Crystal	System	Method	Remark	Trap energy E_T − E_V for the +4/+2 transition, with respect to the a-In2O3 valence band [eV]
Sn_In with added H near the a-HfO2/a-In2O3 interface	3.0 Å into the amorphous In2O3 from interface 1	r2SCAN	one site in one model; the glass itself may hold the carrier; includes a wider rearrangement of the stack; the same calculation in HSE06 missed its lab check	0.35